Computed values

| Crystal | Theory | Remark | q at E$_{F}$ = E$_{VBM}$ + E$_{g}$/2 [e] |
|---|---|---|---|
| vacancy of W in free-standing monolayer WS2 (2H) under 2% biaxial compression | r2SCAN+rVV10 | a further charge may be stable | 0.00 |